Calculated properties

We ran harmonic transition-state theory on rev-vdW-DF2 on the reaction CH3OH* → CH3O* + H* on Ru(0001) precovered with 1.3 (EtCp) per nm² (1.59 nm² cell) (remark: this method missed its lab check on clean surfaces' barriers; any barrier to entering the layer is left out) and found that its log10 of the unblocked reaction probability per gas-surface encounter at 300 °C (no blocking by the layer) is -1.3.